HSEsol predicts that scheelite-type IO₄Rb has a calculated band-gap energy of 4.6 eV.
PBEsol+DMFT predicts that SrCo2N2 (I4/mcm) has a calculated band-gap energy of 0.0 eV.